Simulation summary

Mo(PF)F₂* dissociation to Mo(PF)F* + F* at the (110) surface of molybdenum by harmonic transition-state theory on RPBE//rev-vdW-DF2 → log10(k_f/s⁻¹) at 200 °C 7.9, log10(k_f/s⁻¹) at 300 °C 8.6, log10(k_f/s⁻¹) at 400 °C 9.1, log10 of the reverse rate coefficient in s⁻¹ per surface site at 300 °C, for unit coverages of the reacting species 8.4
amorphous SiO₂ with a surface OH density of 4.1 nm⁻², loss peak (mostly the O-H stretch of OH bonded to Si) in the infrared difference spectrum (after less before, reacting groups only, field normal to the surface, 20 cm-1 line width) of the step O-H* + SiMe3Cl → O-SiMe3* + HCl, 1.5 nm² cell by r2SCAN+rVV10 (remark: not checked against measurements; one small patch, and a learned potential made the glass; the product may have lower forms) → IR intensity loss per cell (equivalent single line of the same peak height) 110 km/mol